DFT-PBEsol run on tetragonal MgAgCu₂ in I4/mmm, no. 139 finished: θ_D from the mean sound velocity = 322.6 K
r²SCAN-L run on tetragonal Mg₂ScZn in P4mm, no. 99, (110) facet, 17.8 Å film finished: D(E) averaged from about 0.2 eV below to about 0.2 eV above E_F = 0.715 states/eV per atom
DFT (r2SCAN) run on monoclinic CaGeO₃ in C2/c, no. 15, (001) facet, 5.4 Å film finished: calculated minimum vertical band gap = 3.813 eV
HSE12 run on orthorhombic TlI₃ in Pnma, no. 62, (001) facet, 14.4 Å film finished: electron affinity χ = 4.03 eV
DFT-PBEsol run on tetragonal LuCu₂O₄ in I4₁/a, no. 88 finished: magnetic moment per atom = 0.12 μB per atom
HISS run on monoclinic Y₃Ru₃Ga₈ in C2/m, no. 12 finished: D(E) averaged from about 0.4 eV below to about 0.4 eV above E_F = 0.358 states/eV per atom
hybrid DFT (HSE06) run on tetragonal Ti₂CoIrAs₂ in P-4m2, no. 115 finished: K_0 = 190 GPa
DFT (r2SCAN) run on orthorhombic PtAu₄Ag in Cmc2₁, no. 36, (110) facet, 8.4 Å film finished: calculated band gap = 0.00 eV